Calculated properties

- GaIr4Mn3 [Pmmm]: r2SCAN meta-GGA density of states at the Fermi level 0.47 per eV per atom